Calculated properties

K2NiF4-type Ca2SiO4, tungsten substituting for calcium, substitution level 1/10 by r2SCAN => total magnetic moment per cell 2 Bohr magnetons
Sn3Se4 (C2/m, no. 12) by r2SCAN+rVV10 (remark: doubtful) => calculated energy band gap 0.00 eV
MgZrSn (P4/nmm, no. 129) by HSE06 => calculated energy band gap 0.00 eV
Sc2Pt3Sn (P-3m1, no. 164), (10-10) facet, t_film = 8.0 Å by r2SCAN+SOC => mean density of states in a window of roughly ±0.2 eV centred on EF 0.514 states/eV per atom
CoPtNi5 (R3m, no. 160), (11-20) facet, t_film = 5.1 Å by EAM (force field) => surface energy σ 2.20 J/m²
AgGeAsO5 (C2/c, no. 15) by r2SCAN => lattice constant a 6.705 angstrom, b lattice parameter 8.811 angstrom, c 6.832 angstrom
TiMo (Pmmn, no. 59), (010) facet, t_film = 6.7 Å by HSE06 (remark: doubtful: it includes the strain energy of another functional's geometry) => surface energy σ 2.61 J/m²
Mg2Ga2Al3 (C2/m), Si substituting for Ga, 1 in 8 by PET-OMat-S (machine-learned potential) => substitution energy E_sub 0.22 eV